Compound & System & Method & Remark & Arrhenius activation energy of the reaction from the adsorbed state (250 °C) [eV] & Log10 of the rate constant of the reaction from the adsorbed state in s⁻¹ (250 °C) & Log10 of the reverse rate constant in s⁻¹ (250 °C) & Log10 of the forward rate per site in s⁻¹, ignoring the reverse reaction (250 °C) \\
\hline
amorphous SiO₂ with 4.1 OH/nm² & reaction Si(OH)(OtBu)3 → C12H27O4Si* + H* (by O-H scission, opening one of the surface's Si-O bonds; Si(OH)(OtBu)3 = tris(tert-butoxy)(hydroxy)silane), A = 1.45 nm², P = 10 Pa & transition-state theory on optB88-vdW//r2SCAN+rVV10 & r2SCAN+rVV10 missed its lab check on sticking probabilities; one patch of a glass that a learned potential made; the slab has a lower form & 1.24 & 0.6 & 1.8 & 0.6 \\